1. Sr$_{2}$MgSb$_{2}$ (space group #36): r²SCAN+SOC hole eff. mass (directional harmonic avg.) 0.439 m_e
2. Sn4F4I3Br (space group Cm): r²SCAN+rVV10 hole eff. mass (directional harmonic avg.) 0.998 m_e